Task: estimate the PBEsol+DMFT at 1200 K, paramagnetic result for orthorhombic FeK2RbO4 in Fmm2, no. 42 (double counting: following, kelvin: 1200).
Answer: paramagnet's gap by DMFT 0.4 eV, paramagnet's largest lasting local moment along one axis by DMFT 2.7 μB and largest instantaneous local moment along one axis by DMFT 2.96 μB

Task: estimate the PBE result for cubic InZrRu2 in Fm-3m, no. 225.
Answer: density 9.92 g/cm³, energy above competing phases 20 meV/atom, cohesive energy 5.86 eV/atom and states at Fermi level 1.09 per eV per atom

Task: estimate the r2SCAN result for cubic Re3Ta in Fm-3m, no. 225.
Answer: bulk modulus 338 GPa

Q: What does r2SCAN give for rhombohedral rubidium tin trichloride (RbSnCl3) in R3m, no. 160?
A: The volume is 52.0 Å³/atom.

Task: estimate the r2SCAN result for monoclinic Sn4Cs2Se9 in C2, no. 5.
Answer: formation energy -0.67 eV/atom

In the lab, TlGaSe2 (monoclinic, C2/c) shows a band gap of 1.95 eV (indirect).
Q: What does HSE06 give for TlGaSe2 in I-4m2?
A: The calculated band gap is 1.45 eV.

Q: What does r2SCAN give for tetragonal TlHgCa3 in P42/mnm, no. 136?
A: The density is 5.62 g/cm³, the energy above competing phases is 33 meV/atom, the cohesive energy is 2.23 eV/atom and the states at Fermi level is 0.75 per eV per atom.

Q: What does r²SCAN+U give for tetragonal FeCdF4 in I41/a, no. 88?
A: The formation energy is -2.48 eV/atom.